Simulation summary

DD-r2SCANH predicts that Cs2PdMgBr6 (cesium palladium magnesium bromide) (I4/mmm) has an onset of strong absorption (10 per μm) of 2.788 eV, a reflectance at 589 nm of 12.03 %, a refractive index at 589 nm of 2.062, an extinction coefficient at 589 nm of 0.000, a refractive index at 193 nm of 1.764 and an extinction coefficient at 193 nm of 0.273.
GGA-PBEsol predicts that the Mo-Mn-Os-Zn compound MoMnOsZn (F-43m) has a density of states within about 0.2 eV of the Fermi level of 0.719 states/eV per atom, a mean Fermi velocity of 2.675 10⁵ m/s, a spin polarisation near the Fermi level of -70.66 % and a largest spin moment on one atom of 1.030 μB.
PET-MAD-S 1.6 (machine-learned potential) predicts that Ba2Ag3Se2Te2 (I4/mmm) (remark: without LO-TO splitting) has a highest zone-center phonon of 203 cm-1.
GGA-PBEsol gives Pb2ZnSnSe2S2 (Pm) a theoretical band gap of 0.00 eV.
TM predicts that TlSbF6 (R-3) has an electron effective mass of 1.06 m_e.
GGA-PBEsol gives InAl4As4Sb (I-4m2) (on the lattice of GaAl4As4Sb) a hole mass (harmonic mean over directions) of 0.196 m_e, a shear modulus (Hill average) of 33.51 GPa, a Young's modulus (Hill average) of 87.82 GPa, an elastic constant C11 of 130.3 GPa and an elastic constant C12 of 39.88 GPa.
rVV10 gives C18H4I4N4S4 (P-1) (under 4 GPa pressure) a volume of 13.4 Å³/atom.
rigid-ion Morse (force field) gives SrCu2O2 (strontium copper oxide) (I41/amd) ((100) plane strained biaxially by +2%, remaining dimensions unchanged) an energy relative to the unstrained cell of 6.237 meV/atom and a mean in-plane stress, positive in tension of 3.395 GPa.